DFT results

Task: estimate the r²SCAN result for Nb at the Σ13 (314̄0) symmetric tilt grain boundary about [0001] in hcp Ru (solute on the Ru site 0.7 Å away from the interface plane, boundary area of 0.83 nm² per solute atom) (remark: this method missed its lab check).
Answer: segregation energy from substitutional solution in bulk ruthenium (negative when the solute is bound) -0.46 eV

Task: estimate the r²SCAN result for titanium at the coincidence-lattice interface between Ru(0001) and the N-terminated (0001) face of WC-type TaN (solute replacing Ru, d = 1.0 Å from the interface plane, solute density 1/1.01 nm⁻², coincidence cell 16:13, twist 13.9°, ε(TaN) = 2.2%, 2.2%) (remark: not checked against measurements; an idealized interface, with no sites tried inside the TaN).
Answer: segregation energy from substitutional solution in bulk ruthenium (negative when the solute is bound) -0.85 eV